With GGA-PBEsol, we obtain for PdF2 in Pa-3 a density of states within about 0.4 eV of the Fermi level of 0.717 states/eV per atom. With SG4, we obtain for orthorhombic AuSnBi in Fddd, #70 a density of states within about 0.4 eV of the Fermi level of 0.412 states/eV per atom. With HSE06 hybrid DFT, we obtain for orthorhombic Ba3ZrTiRuO9 in Amm2, #38 a density of states within about 0.4 eV of the Fermi level of 0.057 states/eV per atom, a spin polarisation near the Fermi level of -99.98 % and a largest spin moment on one atom of 1.283 μB. Calculations on orthorhombic Mg3Y3Hg3TlIn2 in Imm2, #44 (+0.75% shear strain between [010] and [001]) with GGA-PBEsol yield a density of states within about 0.4 eV of the Fermi level of 0.328 states/eV per atom, an energy relative to the unstrained cell of 0.101 meV/atom and a shear stress of 0.195 GPa. Calculations on Co2Ni3Cu2Al7 in Amm2 (-3% biaxial strain in the (010) plane) with GGA-PBEsol yield a density of states within about 0.4 eV of the Fermi level of 0.373 states/eV per atom, an energy relative to the unstrained cell of 26.00 meV/atom and a mean in-plane stress, positive in tension of -12.43 GPa. Calculations on trigonal VSn2PtS8 in P-3m1, #164 (on the lattice of VSn2PtSe8) with TM yield a density of states within about 0.4 eV of the Fermi level of 0.306 states/eV per atom, a spin polarisation near the Fermi level of 75.26 % and a largest spin moment on one atom of 1.434 μB. Calculations on orthorhombic RhSn2 in Cmce, #64 with r2SCAN meta-GGA yield a density of states within about 0.4 eV of the Fermi level of 0.353 states/eV per atom. Calculations on monoclinic Pd4In3Sn3 in Pm, #6 with r2SCAN meta-GGA yield a density of states within about 0.4 eV of the Fermi level of 0.348 states/eV per atom and an energy relative to the P2/c order of -4.428 meV/atom. With HSE06 hybrid DFT, we obtain for monoclinic HfZrW2C2N2 in C2/m, #12 (on the lattice of HfZrTi2C2N2) a density of states within about 0.4 eV of the Fermi level of 0.313 states/eV per atom. Calculations on monoclinic CrBi4Te7 in C2/m, #12 (+1.6% biaxial strain in the (010) plane) with GGA-PBEsol yield a density of states within about 0.4 eV of the Fermi level of 0.280 states/eV per atom, a spin polarisation near the Fermi level of 48.84 %, a largest spin moment on one atom of 3.534 μB, an energy relative to the unstrained cell of 2.927 meV/atom and a mean in-plane stress, positive in tension of 0.914 GPa. Calculations on orthorhombic TiPdGe in Pnma, #62 (at 20 GPa) with GGA-PBEsol yield a density of states within about 0.4 eV of the Fermi level of 0.393 states/eV per atom. With r²SCAN+rVV10, we obtain for trigonal WHfS2Te2 in P-3m1, #164 (at 4.5 GPa) a density of states within about 0.4 eV of the Fermi level of 0.419 states/eV per atom. With HSE03, we obtain for orthorhombic Ti2Rh2Co2ZnAl in Imma, #74 a density of states within about 0.4 eV of the Fermi level of 0.456 states/eV per atom. With r2SCAN meta-GGA, we obtain for orthorhombic Ti5Ni3Pd3Al in Imm2, #44 (at 9 GPa) a density of states within about 0.4 eV of the Fermi level of 0.993 states/eV per atom. Calculations on tetragonal CrGa in I-4m2, #119 with GGA-PBEsol yield a density of states within about 0.4 eV of the Fermi level of 1.061 states/eV per atom and a largest spin moment on one atom of 2.140 μB. With HLE17, we obtain for trigonal Hf3Zr2VN6 in P3m1, #156 (+2% biaxial strain in the (0001) plane) a density of states within about 0.4 eV of the Fermi level of 0.493 states/eV per atom. Calculations on trigonal In4B2N5As in P3m1, #156 with rev-vdW-DF2 yield a density of states within about 0.4 eV of the Fermi level of 0.198 states/eV per atom. Calculations on trigonal PdNi6Au2In3 in P3m1, #156 with r2SCAN meta-GGA yield a density of states within about 0.4 eV of the Fermi level of 0.784 states/eV per atom. With GFN1-xTB (tight binding), we obtain for orthorhombic NbMoWReSe8 in Pmm2, #25 (+1.5% biaxial strain in the (010) plane) a density of states within about 0.4 eV of the Fermi level of 0.501 states/eV per atom, an energy relative to the unstrained cell of 3.431 meV/atom and a mean in-plane stress, positive in tension of 1.749 GPa. With r2SCAN meta-GGA, we obtain for cubic PtFe15 in Pm-3m, #221 (+1% uniaxial strain along [001]) a density of states within about 0.4 eV of the Fermi level of 0.608 states/eV per atom, a spin polarisation near the Fermi level of -44.14 % and a largest spin moment on one atom of 2.707 μB. Calculations on orthorhombic TaSe5 in Cmcm, #63 (at 4.5 GPa) with r²SCAN-L yield a density of states within about 0.4 eV of the Fermi level of 0.340 states/eV per atom. Calculations on tetragonal IrCu12Ga3 in P4/mmm, #123 with r2SCAN meta-GGA yield a density of states within about 0.4 eV of the Fermi level of 0.319 states/eV per atom. With r2SCAN meta-GGA, we obtain for cubic Cu5O8 in F-43m, #216 (remark: doubtful) a density of states within about 0.4 eV of the Fermi level of 0.495 states/eV per atom, a spin polarisation near the Fermi level of 87.88 % and a largest spin moment on one atom of 0.737 μB. Calculations on InGaNAs in Pmm2 with GGA-PBEsol yield a density of states within about 0.4 eV of the Fermi level of 0.087 states/eV per atom. Calculations on orthorhombic Ni5Cu2Al7 in Cmmm, #65 with BLYP yield a density of states within about 0.4 eV of the Fermi level of 0.307 states/eV per atom. Calculations on monoclinic La4Bi3Te in P2/c, #13 with mBEEF yield a density of states within about 0.4 eV of the Fermi level of 0.387 states/eV per atom. With r²SCAN+D3(BJ), we obtain for tetragonal CuSn2Zn3O6 in P4mm, #99 (remark: doubtful: a missing or small moment may come from starting with too little spin, or none) a density of states within about 0.4 eV of the Fermi level of 0.282 states/eV per atom. Calculations on orthorhombic In8AsPS4 in Amm2, #38 with r2SCAN meta-GGA yield a density of states within about 0.4 eV of the Fermi level of 0.235 states/eV per atom. With GGA-PBEsol, we obtain for CuFe6Ni7 in P4/mmm (at 1.5 GPa) a density of states within about 0.4 eV of the Fermi level of 0.889 states/eV per atom, a spin polarisation near the Fermi level of -21.23 % and a largest spin moment on one atom of 2.479 μB. With BLYP, we obtain for Ca8InN4 in R-3m (remark: doubtful: the average over energy may be far from the value at the Fermi level itself, and can even change the other way) a density of states within about 0.4 eV of the Fermi level of 0.388 states/eV per atom. With r²SCAN+D3(BJ), we obtain for trigonal Hf2NbTe6 in P-31m, #162 (P-31m order with 67% unlike pairs) a density of states within about 0.4 eV of the Fermi level of 0.506 states/eV per atom. With WC, we obtain for rhombohedral TaNb5C6 in R32, #155 (-1.5% biaxial strain in the (0001) plane) a density of states within about 0.4 eV of the Fermi level of 0.419 states/eV per atom.